{"formula": "B2H6 on fluorinated β-Ga2O3(010) (2.9 terminal F and 8.7 bridging F per nm²)", "case": "coverage 0.73 per nm², intact", "xc": "ωB97M-V//r2SCAN+rVV10", "remark": "not checked against measurements; the surface is metastable, as it has a lower form", "adsorption energy, defined as E(adsorbate/surface) − E(surface) − E(free adsorbate) [eV]": -0.61}
{"formula": "MeOH adsorbed on fluorinated monoclinic HfO2(-111), with 18.3 F per nm²", "case": "coverage 0.76 per nm², intact", "xc": "ωB97M-V//r2SCAN+rVV10", "remark": "not checked against measurements; the surface is metastable, as it has a lower form; a bond of the surface opens", "adsorption energy, defined as E(adsorbate/surface) − E(surface) − E(free adsorbate) [eV]": -1.33}
{"formula": "CH3OH* on Co(0001)", "xc": "RPBE//rev-vdW-DF2", "remark": "the same calculation in rev-vdW-DF2 missed its lab check", "energy of adsorption (negative = exothermic) [eV]": 0.00, "formation energy relative to CH4(g), H2O(g) and H2(g) [eV]": 1.29}
{"formula": "Si2H6 adsorbed on Mo(110) precovered with 1.7 (CH3)3CN per nm²", "case": "1.75 nm² cell", "xc": "optB88-vdW//rev-vdW-DF2", "remark": "the same calculation in rev-vdW-DF2 missed its lab check on clean surfaces; an adsorbed state may be short-lived; only a state on top of the layer, and a chemisorbed one may have been missed; it may split as it lands", "energy of adsorption (negative = exothermic) [eV]": -0.41}
{"formula": "AlCl3 adsorbed on a β-Si3N4(10-10) surface terminated with 4.5 NH2 nm⁻² and 4.5 NH nm⁻²", "case": "coverage 0.76 per nm², intact", "xc": "r2SCAN+rVV10", "remark": "not checked against measurements; counts from the monomer, though the vapour can be largely dimers", "adsorption energy, defined as E(adsorbate/surface) − E(surface) − E(free adsorbate) [eV]": -2.69}
{"formula": "Hf(MeCp)2Me(OMe) adsorbed on Si(100)-(2×1), with one Cl on each dimer atom", "case": "coverage 0.42 per nm², intact", "xc": "r2SCAN+rVV10", "remark": "not checked against measurements; at best metastable, as a reacted form is lower in r2SCAN+rVV10", "adsorption energy, defined as E(adsorbate/surface) − E(surface) − E(free adsorbate) [eV]": -0.60}
{"formula": "RuH2(PF3)4 adsorption on Ru/Si-terminated CsCl-type RuSi(110)", "xc": "RPBE//rev-vdW-DF2", "remark": "the same calculation in rev-vdW-DF2 missed its lab check", "energy of adsorption (negative = exothermic) [eV]": 0.96, "E_f (vs. Ru(s), HF(g), PH3(g), H2(g)) [eV]": -4.77}
{"formula": "HCN adsorbate on Mo5Si3(110), Si-terminated", "xc": "rev-vdW-DF2", "remark": "this method missed its lab check", "energy of adsorption (negative = exothermic) [eV]": -1.65, "formation energy relative to CH4(g), NH3(g) and H2(g) [eV]": 1.56}